| compound | case | functional | remark | result |
|---|---|---|---|---|
| the gas-phase silylation InCp + SiH4 → In(SiH3) + CpH | - | ωB97M-V//ωB97X-D3(BJ) | not checked against measurements | reaction enthalpy at 298 K 153.3 kJ/mol; Gibbs energy of reaction at 100 °C and 1 bar 137.8 kJ/mol; Gibbs energy of reaction at 200 °C and 1 bar 133.6 kJ/mol; Gibbs energy of reaction at 300 °C and 1 bar 129.4 kJ/mol; Gibbs energy of reaction at 400 °C and 1 bar 125.2 kJ/mol |
| gas-phase reaction TeCl2 + NH3 → TeCl(NH2) + HCl | - | CCSD(T)//PBE0-D3(BJ) | not checked against measurements | reaction enthalpy at 298 K 28.1 kJ/mol |
| the gas-phase abstraction Ir(EtCp)(cod) + OH → Ir(cyclo[CH2CH2CHCHCH2CHCHCH])(EtCp) + H2O | cod: 1,5-cyclooctadiene | PW6B95-D3(BJ)//ωB97X-D3(BJ) | the same calculation in ωB97M-V missed its lab check on transition metals' reaction enthalpies | reaction enthalpy at 298 K -111.6 kJ/mol |
| MoF6 + SiH2Cl2 → MoHF5 + SiHCl2F (gas-phase ligand exchange) | - | CCSD(T)//ωB97X-D3(BJ) | not checked against measurements | reaction enthalpy at 298 K -35.8 kJ/mol |
| gas-phase reaction Se(vinyl)2 → SeH(vinyl) + C2H2 | - | ωB97M-V//PBE0-D3(BJ) | not checked against measurements | reaction enthalpy at 298 K 145.2 kJ/mol; Gibbs energy of reaction at 298 K and 1 bar 103 kJ/mol; Gibbs energy of reaction at 500 K and 1 bar 73 kJ/mol; Gibbs energy of reaction at 700 K and 1 bar 43 kJ/mol |
| gas-phase reaction SnH3(NMe2) → SnH4 + MeN=CH2 | - | ωB97M-V//PBE0-D3(BJ) | not checked against measurements | reaction enthalpy at 298 K 77.0 kJ/mol; Gibbs energy of reaction at 298 K and 1 bar 36 kJ/mol; Gibbs energy of reaction at 500 K and 1 bar 7 kJ/mol; Gibbs energy of reaction at 700 K and 1 bar -20 kJ/mol |
| gas-phase oxidative addition Mo(CH2CHCH2)Cp(CO) + SiH2Cl2 → MoH(CH2CHCH2)(SiHCl2)Cp(CO) | - | ωB97M-V//ωB97X-D3(BJ) | this method missed its lab check on transition metals' reaction enthalpies | reaction enthalpy at 298 K -151.9 kJ/mol; Gibbs energy of reaction at 100 °C and 1 bar -81.1 kJ/mol; Gibbs energy of reaction at 200 °C and 1 bar -61.5 kJ/mol; Gibbs energy of reaction at 300 °C and 1 bar -42.0 kJ/mol; Gibbs energy of reaction at 400 °C and 1 bar -22.6 kJ/mol |
| gas-phase abstraction Pt(CH3)2(cod) + CH3 → Pt(CH2)(CH3)(cod) + CH4 | cod: 1,5-cyclooctadiene | PBE0-D3(BJ)//ωB97X-D3(BJ) | the same calculation in ωB97M-V missed its lab check on transition metals' reaction enthalpies | reaction enthalpy at 298 K -35.9 kJ/mol |
| gas-phase reaction AlH2(CH3O) → AlH3 + HCHO | - | optB88-vdW//PBE0-D3(BJ) | the same calculation in ωB97M-V missed its lab check | reaction enthalpy at 298 K 215.4 kJ/mol |
| gas-phase reaction cyclo[CH2CH2CH2CH2CH2] → cyclo[CH2CH2CH2CHCH] + H2 | - | CCSD(T)//PBE0-D3(BJ) | not checked against measurements | reaction enthalpy at 298 K 111.6 kJ/mol |
| gas-phase reaction Al(CH3)2Br → Al(CH3)Br + CH3 | - | ωB97M(2)//PBE0-D3(BJ) | not checked against measurements | reaction enthalpy at 298 K 349.4 kJ/mol |
| gas-phase reaction SiH3(OCH2CF3) → SiH2 + CF3CH2OH | - | ωB97M(2)//PBE0-D3(BJ) | not checked against measurements | reaction enthalpy at 298 K 309.0 kJ/mol |
| the gas-phase reaction SiCl2(CH3)2 → C2H6 + SiCl2 | - | RPBE//PBE0-D3(BJ) | not checked against measurements | reaction enthalpy at 298 K 169.8 kJ/mol |
| the gas-phase reaction YI3 + H2O → YI2(OH) + HI | - | ωB97M-V//PBE0-D3(BJ) | not checked against measurements | reaction enthalpy at 298 K 18.8 kJ/mol; Gibbs energy of reaction at 298 K and 1 bar 15 kJ/mol; Gibbs energy of reaction at 500 K and 1 bar 12 kJ/mol; Gibbs energy of reaction at 700 K and 1 bar 7 kJ/mol |
| the gas-phase reaction Pb(NEtMe)2 → Pb(NHMe)(NEtMe) + C2H4 | - | ωB97M(2)//PBE0-D3(BJ) | not checked against measurements | reaction enthalpy at 298 K 76.5 kJ/mol |
| gas-phase reaction SiH(NMe2)3 + NH3 → SiH(NH2)(NMe2)2 + HNMe2 | - | r2SCAN-D4//PBE0-D3(BJ) | not checked against measurements | reaction enthalpy at 298 K 4.2 kJ/mol |